First-principles data

With PBEsol, we obtain for the step along [011] on the Al-ended (100) surface of RuAl (space group Pm-3m) (unreconstructed, one layer high, from the vicinal (3 -1 1) surface with terraces 6.3 Å wide, second lowest-energy edge termination in PBEsol at midway chemical potentials, whose least coordinated atom is Al with 4 neighbours, with 1 more Al atom per period than the crystal and its terraces would have, for the Al atom with 4 neighbours within 3.09 Å) a displacement Δz from the ideal bulk site along the outward normal of the vicinal surface of -0.26 Å and an average change from bulk in the lengths of bonds to neighboring atoms of -5.0 %.